{"formula": "gaseous SnCl2I", "case": "name: dichloroiodotin", "xc": "ωB97M-V without VV10//ωB97X-D3(BJ)", "dipole moment [D]": 2.00}
{"formula": "gaseous Pb(OH)", "case": "name: hydroxolead", "xc": "ωB97M-V without VV10//ωB97X-D3(BJ)", "dipole moment [D]": 2.31}
{"formula": "gaseous Re(CO)5Br", "case": "from the crystal with space group Pnma, 4 formula units per primitive cell", "xc": "rev-vdW-DF2", "dipole moment [D]": 2.45, "lowest harmonic vibrational wavenumber [cm^-1]": 47, "average rhenium–bromine bond length [Å]": 2.632, "average rhenium–carbon bond length [Å]": 1.995}
{"formula": "gaseous NiOCl", "case": "name: chlorooxonickel", "xc": "ωB97M-V without VV10//ωB97X-D3(BJ)", "dipole moment [D]": 0.84}
{"formula": "isolated neutral Cs–La diatomic system", "case": "lowest electronic state found, positive when La carries the partial positive charge", "xc": "scalar-relativistic r2SCAN", "electric dipole moment μ(r = 2.4 Å) [D]": -2.00, "electric dipole moment μ(r = 2.6 Å) [D]": -3.19, "electric dipole moment μ(r = 2.8 Å) [D]": -3.60, "electric dipole moment μ(r = 3 Å) [D]": -4.34, "electric dipole moment μ(r = 3.25 Å) [D]": -6.18}
{"formula": "gaseous CoCp(CO)(SMe2)", "xc": "PBE0-D3(BJ)", "remark": "a ground state's spin is unsure", "dipole moment [D]": 2.76, "orbital energy of the HOMO [eV]": -5.10, "calculated E_LUMO − E_HOMO [eV]": 4.64, "ZPE correction to the electronic energy [kJ mol⁻¹]": 449.8, "standard molar entropy at 298 K [J/(mol K)]": 458, "ω of the strongest IR band (harmonic) [cm^-1]": 2041}
{"formula": "gaseous CuC12H30N5Si2, the monomer of Cu2(C12H30N5Si2)2 (C12H30N5Si2 has SMILES CN(C)C(=N[Si](C)(C)C)N=C([N-][Si](C)(C)C)N(C)C)", "case": "from the crystal with space group C2/c, 2 formula units per primitive cell", "xc": "rev-vdW-DF2", "dipole moment [D]": 1.85}
{"formula": "gaseous NCl3", "xc": "PBE0-D3(BJ)", "dipole moment [D]": 0.38, "orbital energy of the HOMO [eV]": -8.14, "calculated E_LUMO − E_HOMO [eV]": 5.02, "ZPE correction to the electronic energy [kJ mol⁻¹]": 16.9, "standard molar entropy at 298 K [J/(mol K)]": 296, "ω of the strongest IR band (harmonic) [cm^-1]": 687}
{"formula": "gaseous Ga2(OtBu)6", "case": "from the crystal with space group P-1, 1 formula unit per primitive cell, hypothetical packing copied from the In analogue, an ordered model of a disordered crystal", "xc": "rev-vdW-DF2", "dipole moment [D]": 0.00, "lowest harmonic vibrational wavenumber [cm^-1]": 18, "average gallium–oxygen bond length [Å]": 1.876}
{"formula": "gaseous BeMe", "case": "name: methylberyllium", "xc": "ωB97M-V without VV10//ωB97X-D3(BJ)", "dipole moment [D]": 0.16}
{"formula": "gaseous Sn(SH)4", "case": "name: tetrakis(sulfanyl)tin", "xc": "ωB97M-V without VV10//ωB97X-D3(BJ)", "dipole moment [D]": 0.01}
{"formula": "gaseous RuH(SiHCl2)(C2H5)Cp(CO)", "xc": "ωB97X-D3(BJ)", "dipole moment [D]": 4.58}
{"formula": "gaseous Ga2(OSiMe3)2Cl4", "case": "from the crystal with space group P21/c, 2 formula units per primitive cell, hypothetical packing copied from the Al analogue", "xc": "rev-vdW-DF2", "dipole moment [D]": 0.00, "lowest harmonic vibrational wavenumber [cm^-1]": 18, "average gallium–chlorine bond length [Å]": 2.142, "average gallium–oxygen bond length [Å]": 1.922, "mean bridged Ga-Ga distance [Å]": 2.878}
{"formula": "gaseous Ga(NH2NH)(CH3)2", "xc": "ωB97X-D3(BJ)", "dipole moment [D]": 1.37}
{"formula": "gaseous SiF2BrI", "case": "name: bromodifluoroiodosilane", "xc": "ωB97M-V without VV10//ωB97X-D3(BJ)", "dipole moment [D]": 1.09}
{"formula": "gaseous GeMe3(NMe2)", "case": "name: (dimethylamino)trimethylgermane", "xc": "ωB97M-V without VV10//ωB97X-D3(BJ)", "dipole moment [D]": 0.66}
{"formula": "isolated neutral V–Tc diatomic system", "case": "lowest electronic state found, positive when Tc carries the partial positive charge", "xc": "scalar-relativistic r2SCAN", "electric dipole moment μ(r = 0.25 Å) [D]": 3.85, "electric dipole moment μ(r = 0.3 Å) [D]": 1.14, "electric dipole moment μ(r = 0.35 Å) [D]": 0.94, "electric dipole moment μ(r = 0.4 Å) [D]": -0.80, "electric dipole moment μ(r = 0.45 Å) [D]": -2.77, "electric dipole moment μ(r = 0.5 Å) [D]": -4.26}
{"formula": "gaseous CuCl(PF3)", "xc": "PBE0-D3(BJ)", "dipole moment [D]": 4.72, "orbital energy of the HOMO [eV]": -7.90, "calculated E_LUMO − E_HOMO [eV]": 5.97, "ZPE correction to the electronic energy [kJ mol⁻¹]": 31.2, "standard molar entropy at 298 K [J/(mol K)]": 359, "ω of the strongest IR band (harmonic) [cm^-1]": 929}
{"formula": "isolated neutral Na–Ta diatomic system", "case": "lowest electronic state found, positive when Ta carries the partial positive charge", "xc": "scalar-relativistic r2SCAN", "electric dipole moment μ(r = 1.2 Å) [D]": -1.60, "electric dipole moment μ(r = 1.3 Å) [D]": -1.44, "electric dipole moment μ(r = 1.4 Å) [D]": -1.39, "electric dipole moment μ(r = 1.5 Å) [D]": -1.46, "electric dipole moment μ(r = 1.6 Å) [D]": -1.64, "electric dipole moment μ(r = 1.8 Å) [D]": -2.22}
{"formula": "isolated neutral Te–Ir diatomic system", "case": "lowest electronic state found, positive when Ir carries the partial positive charge", "xc": "scalar-relativistic r2SCAN", "electric dipole moment μ(r = 0.4 Å) [D]": 0.39, "electric dipole moment μ(r = 0.45 Å) [D]": 0.51, "electric dipole moment μ(r = 0.5 Å) [D]": 1.25, "electric dipole moment μ(r = 0.6 Å) [D]": -1.87, "electric dipole moment μ(r = 0.7 Å) [D]": -3.79, "electric dipole moment μ(r = 0.8 Å) [D]": -3.81}
{"formula": "isolated neutral Rb–Tc diatomic system", "case": "lowest electronic state found, positive when Tc carries the partial positive charge", "xc": "scalar-relativistic r2SCAN", "electric dipole moment μ(r = 1.4 Å) [D]": 0.21, "electric dipole moment μ(r = 1.5 Å) [D]": -0.21, "electric dipole moment μ(r = 1.6 Å) [D]": -0.56, "electric dipole moment μ(r = 1.8 Å) [D]": -1.85, "electric dipole moment μ(r = 2 Å) [D]": -3.60, "electric dipole moment μ(r = 2.2 Å) [D]": -6.00}
{"formula": "isolated neutral Ne–Te diatomic system", "case": "lowest electronic state found, positive when Te carries the partial positive charge", "xc": "scalar-relativistic r2SCAN", "electric dipole moment μ(r = 0.5 Å) [D]": 2.49, "electric dipole moment μ(r = 0.6 Å) [D]": 1.73, "electric dipole moment μ(r = 0.7 Å) [D]": -1.88, "electric dipole moment μ(r = 0.8 Å) [D]": -4.98, "electric dipole moment μ(r = 0.9 Å) [D]": -4.09, "electric dipole moment μ(r = 1 Å) [D]": -4.03}
{"formula": "gaseous AgCl(PEt3)", "xc": "PBE0-D3(BJ)", "dipole moment [D]": 10.06, "orbital energy of the HOMO [eV]": -6.74, "calculated E_LUMO − E_HOMO [eV]": 6.18, "ZPE correction to the electronic energy [kJ mol⁻¹]": 529.7, "standard molar entropy at 298 K [J/(mol K)]": 500, "ω of the strongest IR band (harmonic) [cm^-1]": 3132}
{"formula": "gaseous Al(NMe3)", "case": "name: (trimethylamine)aluminium", "xc": "ωB97M-V without VV10//ωB97X-D3(BJ)", "dipole moment [D]": 4.93}
{"formula": "gaseous Mo(C5H12N2S)2(CO)4 (C5H12N2S has SMILES CN(C)C(=S)N(C)C)", "case": "from the crystal with space group P-1, 2 formula units per primitive cell", "xc": "rev-vdW-DF2", "dipole moment [D]": 10.94, "average molybdenum–carbon bond length [Å]": 1.993, "average molybdenum–sulfur bond length [Å]": 2.619}
{"formula": "gaseous WF5", "case": "name: tungsten pentafluoride", "xc": "ωB97M-V without VV10//ωB97X-D3(BJ)", "dipole moment [D]": 0.72}
{"formula": "gaseous Hf(OSi(OSiH3)2(cyclo[CHCHCHCHCH]))(CH3O)3", "xc": "ωB97X-D3(BJ)", "dipole moment [D]": 2.38}
{"formula": "gaseous TaI", "case": "name: tantalum monoiodide", "xc": "ωB97M-V without VV10//ωB97X-D3(BJ)", "remark": "a ground state's spin is unsure", "dipole moment [D]": 3.03}
{"formula": "isolated neutral Tc–Ta diatomic system", "case": "lowest electronic state found, positive when Ta carries the partial positive charge", "xc": "scalar-relativistic r2SCAN", "electric dipole moment μ(r = 0.35 Å) [D]": -0.09, "electric dipole moment μ(r = 0.4 Å) [D]": -0.65, "electric dipole moment μ(r = 0.45 Å) [D]": -0.84, "electric dipole moment μ(r = 0.5 Å) [D]": -0.64, "electric dipole moment μ(r = 0.6 Å) [D]": 0.69, "electric dipole moment μ(r = 0.7 Å) [D]": 0.12}
{"formula": "isolated neutral Mn–Sr diatomic system", "case": "lowest electronic state found, positive when Sr carries the partial positive charge", "xc": "scalar-relativistic r2SCAN", "electric dipole moment μ(r = 2 Å) [D]": 4.63, "electric dipole moment μ(r = 2.2 Å) [D]": 4.65, "electric dipole moment μ(r = 2.4 Å) [D]": 5.19, "electric dipole moment μ(r = 2.6 Å) [D]": 0.95, "electric dipole moment μ(r = 2.8 Å) [D]": 1.13, "electric dipole moment μ(r = 3 Å) [D]": 1.35}
{"formula": "an isolated pair of neutral B and Sb atoms", "case": "lowest electronic state found, positive if the Sb end is positive", "xc": "scalar-relativistic r2SCAN", "electric dipole moment μ(r = 0.4 Å) [D]": -1.61, "electric dipole moment μ(r = 0.45 Å) [D]": -1.84, "electric dipole moment μ(r = 0.5 Å) [D]": -1.32, "electric dipole moment μ(r = 0.6 Å) [D]": -0.59, "electric dipole moment μ(r = 0.7 Å) [D]": -0.04, "electric dipole moment μ(r = 0.8 Å) [D]": 0.49}
{"formula": "gaseous PF4", "case": "name: phosphorus tetrafluoride", "xc": "ωB97M-V without VV10//ωB97X-D3(BJ)", "dipole moment [D]": 0.55}